Computed values

r²SCAN with half a core hole gives the mean spectrum of 8 random O atoms in amorphous InGaZnO4 of low density (5.24 g/cm³) (defect-free, quenched sample 7, 1 eV broadening, energy scale calibrated to ZnO's measured peak) (remark: such values missed their lab check; a learned potential made the glass) an oxygen K-edge XAS onset (0.25 Mb cross-section threshold) of 532.44 eV, an O K-edge absorption centroid position in the 528–548 eV window of 539.10 eV and an E_peak of the O K-edge absorption (single peak) of 538.2 eV.